Simulation summary

nitrogen-vacancy–hydrogen complex near the interface of SiO2-capped polar Al0.25Ga0.75N, 1.3 Å deep in Al0.25Ga0.75N, measured from interface 1, its cation face (0001) adjoining SiO2 by DFT-r2SCAN (remark: one site in one model; the passivant doesn't stay bonded at the defect; the defect moves or rebonds away from this site; its depth differs with its charge; this method missed its lab check) => O-H bond length (charge state +2) 0.980 Å, harmonic O-H stretch wavenumber (charge state +2) 3500 cm-1, anharmonic O-H stretch wavenumber (charge state +2) 3287 cm-1, harmonic O-D stretch wavenumber (charge state +2) 2548 cm-1, anharmonic O-D stretch wavenumber (charge state +2) 2435 cm-1
near-interface W_Zn plus H in an a-HfO2/a-InGaZn4O7 stack, a-HfO2 side of interface 1, d = 0.3 Å by DFT-r2SCAN (remark: one site in one model; the passivant doesn't stay bonded at the defect; this method missed its lab check) => O-H bond length (charge state +5) 0.975 Å, harmonic O-H stretch wavenumber (charge state +5) 3575 cm-1, anharmonic O-H stretch wavenumber (charge state +5) 3369 cm-1, harmonic O-D stretch wavenumber (charge state +5) 2602 cm-1, anharmonic O-D stretch wavenumber (charge state +5) 2493 cm-1